Q: What does RPBE//r2SCAN+rVV10 give for the reaction Ca* + MoF6(g) → [1 Mo in Ca's place, with 4 F adsorbed]* + CaF2(g) at a top Ca atom (originally bonded to 5 O) on clean CaO(100) surface (1.37 nm² slab cell) (remark: not checked against measurements)?
A: The conversion energy ΔE_conv is -4.94 eV.